Computed values

MgHf₃C₂N₂ in R3̄m
functional: DFT (r2SCAN)
density: 10.68 g/cm³
energy above competing phases: 41 meV/atom
cohesive energy: 7.04 eV/atom
states at Fermi level: 0.09 per eV per atom

Mg4V2O9 in P-3c1
functional: DFT (r2SCAN)
shear modulus: 71 GPa
Young's modulus: 188 GPa

CuBe₂ in I4/mmm
functional: DFT (r2SCAN)
density: 5.02 g/cm³
energy above competing phases: 66 meV/atom
cohesive energy: 3.91 eV/atom
states at Fermi level: 0.17 per eV per atom

Al4V2O11 in P321
functional: r²SCAN+D4
bulk modulus: 71 GPa

Cs5NiO4 in Pbca
functional: r²SCAN+U
calculated least direct gap: 1.27 eV

InS in P6₃/mmc
functional: hybrid DFT (HSE06)
calculated band gap: 1.63 eV
experiment: InS (orthorhombic, Pnnm): band gap = 1.9 eV

coesite (SiO2) in C2/c
functional: DFT-PBEsol
bulk modulus: 93 GPa
experiment: bulk modulus = 96 GPa (coesite, 300 K)

BaCoN in Pnma
functional: DFT (r2SCAN)
bulk modulus: 54 GPa

TlV3O8 in P21/m, (001) surface
functional: r²SCAN+U
surface energy: 0.14 J/m2

CaIrH₃ in Cmcm
functional: DFT (r2SCAN)
formation energy: -0.50 eV/atom

Sn(C₂H₆)(HF)₂F₂·2H₂O(110) slab in P1
functional: r²SCAN+rVV10
remark: perhaps lowered by a distortion
surface energy: 0.30 J/m2

TaV₃O₁₀ in P1
functional: r²SCAN+U
magnetic moment: 0.00 μB/atom

Y₃In₃Sb₂O₁₄ in C2/m
functional: DFT (r2SCAN)
bulk modulus: 179 GPa

La₂MgO₄ in P4₂/ncm
functional: DFT (r2SCAN)
remark: without LO-TO splitting
highest zone-center phonon: 674 cm-1

CaYZn₄ in Immm
functional: DFT (r2SCAN)
formation energy: -0.37 eV/atom

Ag₃Cd₃Ga₁₁Te₂₀ in R3, light: sun, lifetime: 1, gap: HSE06, bands: semilocal
functional: a photovoltaic cell's simulation (drift-diffusion, with HSE06's gap and AMSET on r²SCAN's bands)
cell efficiency in sunlight: 11.7 %
open-circuit voltage in sunlight: 0.77 V
short-circuit current per watt in sunlight: 201 mA/W
fill factor in sunlight: 76 %

MgCd₃Sb₂As₆(110) slab in P1
functional: r²SCAN+rVV10
remark: may be polar
surface energy: 0.86 J/m2

Ru₂Ir in Cmcm, wavelength: 633, thickness: 10
functional: PBEsol, from the optical spectrum
plasma energy of the free electrons: 6.80 eV

ZrTa2B6 in P6/mmm, (10-12) surface
functional: DFT (r2SCAN)
surface energy: 2.50 J/m2

LiBePS₄ in I4̄
functional: DFT (r2SCAN)
bulk modulus: 40 GPa

CaC2 in Pa-3
functional: hybrid DFT (HSE06)
formation energy: 0.05 eV/atom
experiment: CaC2 (α): formation enthalpy = -62.8 kJ/mol (298 K)

TlSnAs₂ in R3̄m
functional: DFT (r2SCAN)
shear modulus: 31 GPa
Young's modulus: 78 GPa

GeO(SeO₃) in Pnma
functional: r²SCAN+D4
shear modulus: 53 GPa
Young's modulus: 137 GPa

LiGe in I4₁/amd
functional: DFT (r2SCAN)
density: 4.21 g/cm³
energy above competing phases: 47 meV/atom
cohesive energy: 2.98 eV/atom
states at Fermi level: 0.26 per eV per atom
experiment: LiGe (I41/a): density = 3.75 g/cm³